Simulation summary

According to SevenNet-l3i5 (machine-learned potential), Ba4O12Sn2TiZr (space group #139) has an aggregate shear-wave velocity VS of 3.774 km s⁻¹ and an elastic Debye temperature θD of 512.0 K.
At the HSE06 hybrid DFT level, the (11-20) face of AlAsPTl (space group #156) (8.2 Å film) shows a computed smallest direct gap of 1.607 eV.
At the MACE-MPA-0 (machine-learned potential) level, HfSiN2O (space group Cm) shows an elastic Debye temperature θD of 432.4 K.
According to PET-OMat-S (machine-learned potential), a neutral Ga-on-Al antisite (site 2 of 2) in Al2GaInO6 (space group #146) (40-atom cell, from the pure elements) has an E_form of 2.9 eV.
At the HSE06@PBE level, InGaAlAs3 (space group P3m1) shows a computed smallest direct gap of 0.868 eV.
At the DFT (PBEsol) level, C4Hf3Ta (space group #215) shows a density of 10.54 g/cm^3, a mean nearest-neighbour (NN) spacing of 2.105 Å, a lattice parameter along the a axis of 4.939 Å, an average distance from Hf to its 4 nearest neighbors of 2.163 Å and an average distance from Ta to its 4 nearest neighbors of 2.070 Å.
According to PET-OMAD-S (machine-learned potential), the (100) face of B27 titanium monosilicide (12.8 Å film) has a surface energy per unit area of 2.5 J/m^2.
According to DFT-LDA, ZrCl4 (zirconium(IV) chloride) (space group #13) (remark: doubtful) has a hole effective mass mh* harmonically averaged over directions of 1.237 mₑ.
At the r2SCAN meta-GGA level, a (11-20) film of ordered In0.5Al0.5P (about 8 Å thick ({110} on the underlying cubic axes), with Sb for the outermost P) shows an ionization energy of 5.4 eV.
At the DFT (PBEsol) level, In2AlGa3N6 (space group P1) shows a V/N of 12 A^3/atom.
According to DFT (PBE), a neutral vacancy on the O sublattice in NiO (nickel monoxide) (space group #166) (28-atom cell) has an avg. 1NN radial relaxation around the defect (+ outward, − inward) of -0.114 Å and a largest displacement of a host atom of 0.119 Å.
At the r2SCAN meta-GGA level, ordered Mg3Sb0.5As1.5 (space group #166) shows a computed bandgap energy of 0.2 eV.
At the PET-MAD-S 1.6 (machine-learned potential) level, LiZn (space group Cmmm) shows an E_f of -0.2 eV/atom.
According to DFT (PBE), a neutral vacancy on the Ni sublattice in NiRu3 (space group #187) (under +1% of biaxial strain in the (0001) plane, 36-atom cell) has a near-Fermi-level density of states (DOS, window half-width ≈ 0.4 eV) of 1.078 states/eV per atom.
At the DFT (PBE) level, a neutral vacancy on the Si sublattice in NbSi2 (niobium disilicide) (space group #153) (27-atom cell, Nb-rich) shows an E_form of 1.7 eV.
According to CHGNet 0.3.0 (machine-learned potential), the (001) face of B20 cobalt monosilicide (6.6 Å film) has a surface energy per unit area of 1.0 J/m^2.